| crystal | space group | functional | electronic density of states near the Fermi level (within about 0.4 eV) [states/eV per atom] | spin polarization P close to the Fermi level [%] | maximum atom-resolved spin moment [Bohr magnetons] |
|---|---|---|---|---|---|
| Fe8PbSbAs2 | I4mm | rSCAN | 0.538 | -27.37 | 2.763 |